We ran r²SCAN+rVV10 on C15H11NO2 [P-1] and found that its formation energy from the elements is -0.1 eV atom⁻¹.
When Zr3Fe8Co [R3m] is calculated with r2SCAN, the formation energy from the elements is -0.1 eV atom⁻¹.
We ran r²SCAN+U on MnTi2(PO4)3 [R-3c] and found that its formation energy from the elements is -2.8 eV atom⁻¹.
When Zn3P2 (zinc phosphide) [Ia-3] is calculated with r2SCAN, the formation energy from the elements is -0.3 eV atom⁻¹. In the lab, Zn3P2 (P42/nmc) shows a formation enthalpy of -159.1 kJ/mol (298 K).